K2O2Sn (space group No. 19), hole-type charge carriers
functional: HSE06 with spin–orbit coupling
S (300 K, doping 1e+18 cm⁻³): 567 uV/K
S (300 K, doping 1e+19 cm⁻³): 370 uV/K
S (300 K, doping 1e+20 cm⁻³): 184 uV/K
S (300 K, doping 1e+21 cm⁻³): 55 uV/K

Cl3Sc (space group No. 148), conduction-band electrons
functional: r2SCAN with spin–orbit coupling
remark: The electrons are so heavy that they may hop rather than move in bands, which the calculation assumes
S (300 K, doping 1e+18 cm⁻³): -808 uV/K
S (300 K, doping 1e+19 cm⁻³): -610 uV/K
S (300 K, doping 1e+20 cm⁻³): -411 uV/K
S (300 K, doping 1e+21 cm⁻³): -213 uV/K

Cd2MgTe4Zn (space group No. 82), conduction-band electrons
functional: r2SCAN with spin–orbit coupling
S (300 K, doping 1e+18 cm⁻³): -236 uV/K
S (300 K, doping 1e+19 cm⁻³): -84 uV/K
S (300 K, doping 1e+20 cm⁻³): -25 uV/K

Se4Y2Zn spinel, conduction-band electrons
functional: r2SCAN with spin–orbit coupling
remark: The undoped crystal's own electrons and holes change the coefficient by 10 μV/K or more up to 10¹⁸ per cm³ at 600 K and up to 10¹⁹ at 900 K, and the second set's often at heavier doping and lower temperature too. Those values hang on the gap, and on giving electrons and holes the same relaxation time. r2SCAN usually makes a gap too narrow. HSE06 gives these bands a gap of 0.91 eV
S (300 K, doping 1e+18 cm⁻³): -292 uV/K
S (300 K, doping 1e+19 cm⁻³): -122 uV/K
S (300 K, doping 1e+20 cm⁻³): -35 uV/K